When the (11-20) surface of TiAl (titanium aluminide) in P-6m2 (7.2 Å thick film) is calculated with PET-OMat-S (machine-learned potential), the surface energy is 1.50 J/m². When the (001) surface of SnMnCu2 in Cmcm (6.5 Å thick film) is calculated with r2SCAN (remark: doubtful: it includes the strain energy of another functional's geometry), the surface energy is 0.89 J/m². When the (010) surface of CoFeB2 in Pmc21 (11.8 Å thick film) is calculated with PET-OMat-S (machine-learned potential), the surface energy is 2.94 J/m². When the (110) surface of WMo3 in P4/mmm (4.5 Å film) is calculated with PET-OMAD-S (machine-learned potential), the surface energy is 3.00 J/m². When the (010) surface of TiHfSi4 in Amm2 (5.4 Å thick film) is calculated with PET-OMAD-S (machine-learned potential), the surface energy is 2.10 J/m². When the (010) surface of NbW in Cmme (6.9 Å film) is calculated with MACE-MPA-0 (machine-learned potential), the surface energy is 2.65 J/m². We ran PBEsol on the (11-20) surface of In2PSb in R3m (6.6 Å thick film) and found that its surface energy is 0.52 J/m². When the (110) surface of MoGeSi in I4mm (6.8 Å thick film) is calculated with PBE (remark: doubtful: it includes the strain energy of another functional's geometry), the surface energy is 1.90 J/m². When the (111) surface of cubic K2PtBr6 in Fm-3m (18.3 Å film) is calculated with r2SCAN, the surface energy is 0.08 J/m². We ran MACE-MPA-0 (machine-learned potential) on the (11-20) surface of ZnSiSe3 in R3c (9.7 Å film) (remark: doubtful: the cells may differ in a second way, such as a distortion that only some of them made, so their differences needn't come from the stated change) and found that its surface energy is -0.64 J/m². We ran LDA on the (11-20) surface of akimotoite (magnesium metasilicate) in R-3 (9.4 Å thick film) and found that its surface energy is 1.77 J/m². We ran PBE on the (10-10) surface of WC in P63/mmc (5.1 Å film) and found that its surface energy is 2.59 J/m². When WC (P-6m2) is measured, the mean surface energy is 2.8 J/m². When the (010) surface of In2Ga2PAs3 in Cm (4.1 Å film) is calculated with PET-MAD-S 1.6 (machine-learned potential), the surface energy is 0.48 J/m². We ran PBE on the (11-20) surface of ZrSiC2 in P3m1 (6.6 Å thick film) (remark: doubtful: it includes the strain energy of another functional's geometry) and found that its surface energy is 1.28 J/m². We ran rigid-ion Morse (force field) on the (001) surface of α-PbO2-type germanium oxide (7.3 Å thick film) and found that its surface energy is 2.03 J/m². We ran MACE-MPA-0 (machine-learned potential) on the (10-10) surface of PtBi2 in P31m (5.8 Å film) and found that its surface energy is 0.55 J/m².